Computed values

## monoclinic HfO2 [P21/c], La on Hf's site next to Zr on Hf's site, net spin 2 μB at charge +1 and 1 μB at charge 0
HSE06 results
remark: such energies were too low in their lab check
vertical PL energy, conduction band electron captured by the defect at q = +1: 3.90 eV

## monoclinic ZrO$_{2}$, interstitial carbon atom, spin magnetic moments of 1 and 0 μB in charge states +3 and +2, respectively, metastable in charge state +3
HISS results
remark: one charge is never the lowest (negative U); such values missed their lab check
vertical PL energy, conduction band electron captured by the defect at q = +3: 2.90 eV

## ZrHfO$_{4}$ [Pc], hydrogen-fluorine pair ($\mathrm{H_{i}}$–$\mathrm{F_{O}}$), O site, 1 Hf + 2 Zr neighbours at a mean 2.11 Å, net moment 0 μB at charge +2 and 1 μB at charge +1
DD-r2SCAN results
remark: one charge is never the lowest (negative U); the pair isn't bound at some charges; the host also self-traps holes; such values missed their lab check
vertical emission energy for radiative capture of a hole by the defect in charge state +1: 4.45 eV

## anatase TiO$_{2}$ [I4$_{1}$/amd], nickel substituting for titanium, μ$_{tot}$(q = -1) = 1 μB, μ$_{tot}$(q = -2) = 2 μB
r²SCAN results
remark: the host also self-traps holes; such energies were too low in their lab check
vertical emission energy for radiative capture of a hole by the defect in charge state -2: 0.32 eV
E$_{abs}$ for hole photoemission to the valence band from q = -1 (vertical): 2.28 eV